crystal; case; functional; remark; thermochemical reaction threshold ΔE(0 K) [eV]
gas-phase DEA channel Co(SiH3)(CO)3 + e⁻ → Co(CO)3⁻ + SiH3; -; B2GP-PLYP-D3(BJ)//ωB97X-D3(BJ); "not checked against measurements; the double hybrid and the other functionals disagree"; -0.84
gas-phase ion-pair formation e⁻ + Zr(OMe)4(NH3) → Zr(OMe)4⁻ + NH3⁺ + e⁻; -; PBE0-D3(BJ)//ωB97X-D3(BJ); not checked against measurements; 11.01
gas-phase ion-pair formation e⁻ + RuCp(CO) → RuCp⁻ + CO⁺ + e⁻; -; r²SCAN-D4//ωB97X-D3(BJ); "not checked against measurements; a ground state's spin is unsure"; 15.94
gas-phase ion-pair formation e⁻ + AcOMe → OAc⁻ + CH3⁺ + e⁻; parent molecule: methyl acetate; CCSD(T)//ωB97X-D3(BJ); not checked against measurements; 10.29
dissociative ionization of gaseous FeOF2 into FeF2 + O⁺ + 2 e⁻ by electron impact; -; r²SCAN-D4//ωB97X-D3(BJ); "not checked against measurements; the double hybrid and the other functionals disagree"; 16.89
the gas-phase dissociative electron attachment e⁻ + BH(NH2) → B(NH2) + H⁻; -; r²SCAN-D4//ωB97X-D3(BJ); not checked against measurements; 2.60
formation of the BH(CO)⁺/H⁻ ion pair in electron collisions with free BH2(CO) molecules; -; r²SCAN-D4//ωB97X-D3(BJ); not checked against measurements; 12.47
dissociative ionization of gaseous Ru(CO)4(PH3) by electron impact to give Ru(CO)3(PH3) + CO⁺ + 2 e⁻; -; ωB97M-V//ωB97X-D3(BJ); not checked against measurements; 15.54
gas-phase dissociative electron attachment e⁻ + Ti(NH2)(NMe2)2 → Ti(NMe2)2⁻ + NH2; -; PBE0-D3(BJ)//ωB97X-D3(BJ); not checked against measurements; 3.73
dissociative ionization of gaseous OsO2Cl2 into OsOCl2 + O⁺ + 2 e⁻ by electron impact; -; CCSD(T)//ωB97X-D3(BJ); "not checked against measurements; some of this molecule's thresholds have a large triples correction"; 18.24
gas-phase negative ion formation via e⁻ + CrO2H2 → Cr(O)H2 + O⁻; -; PBE0-D3(BJ)//ωB97X-D3(BJ); "not checked against measurements; the double hybrid and the other functionals disagree"; 3.10
gas-phase dissociative ionization e⁻ + 1-C4F8 → CF2CFCF2CF2 + F⁺ + 2 e⁻; parent molecule: octafluoro-1-butene; r²SCAN-D4//ωB97X-D3(BJ); -; 22.72